Simulation summary

At the WC level, BaAu2SiTe4 (I222) shows a formation enthalpy of -0.48 eV/atom.
According to PET-OMat-S (machine-learned potential), Al$_{5}$Ga$_{2}$P$_{7}$ (Imm2, No. 44) has a formation enthalpy of -0.57 eV/atom.
According to rVV10, ordered In$_{0.75}$Ga$_{0.25}$SeI (P1, No. 1) has a formation enthalpy of -0.65 eV/atom.
According to TM, Mo$_{4}$Ta$_{3}$ (R3m, No. 160) (remark: doubtful: it includes the strain energy of another functional's geometry) has a formation enthalpy of -0.13 eV/atom.
According to DFT-HSE06, CGe$_{4}$Sn (P3m1, No. 156) (remark: doubtful: it includes the strain energy of another functional's geometry) has a formation enthalpy of 0.58 eV/atom.
At the AM05 level, Cu$_{2}$PbSSeTe (P2$_{1}$, No. 4) (remark: doubtful: it includes the strain energy of another functional's geometry) shows a formation enthalpy of -0.13 eV/atom.
According to SevenNet-0+D3(BJ) (machine-learned potential), Lu$_{4}$O$_{4}$S$_{3}$ (Amm2, No. 38) has a formation enthalpy of -3.07 eV/atom.
According to DFT-HSE06, HgTe$_{3}$Zn$_{2}$ (Imm2, No. 44) has a formation enthalpy of -0.50 eV/atom.
At the DFT-HSE06 level, AgCu$_{3}$In$_{2}$ (P3m1, No. 156) (remark: doubtful: it includes the strain energy of another functional's geometry) shows a formation enthalpy of 0.14 eV/atom.
According to DFT (LDA), ordered Ca$_{3}$Mg$_{0.5}$Cd$_{1.5}$Ga (I4mm, No. 107) has a formation enthalpy of -0.39 eV/atom.
At the DFT (LDA) level, InNb$_{2}$O$_{8}$Sc (P2, No. 3) shows a formation enthalpy of -3.06 eV/atom.
According to DFT-HSE06, ordered Sn$_{2.5}$Ge$_{0.5}$Si$_{2}$C (Cm, No. 8) has a formation enthalpy of 0.38 eV/atom.
According to r2SCAN+D4, CsK$_{2}$P$_{2}$RbZn (R3m, No. 160) (remark: doubtful: it includes the strain energy of another functional's geometry) has a formation enthalpy of -0.47 eV/atom.
At the DFT-HSE06 level, Cl$_{2}$Rb (I4/mmm, No. 139) shows a formation enthalpy of -1.40 eV/atom.
According to r2SCAN-L, HfMgSc (P4/nmm, No. 129) has a formation enthalpy of -0.02 eV/atom.
At the DFT-r2SCAN level, SrSnSb2O8 (C2/m) shows a formation enthalpy of -1.76 eV/atom.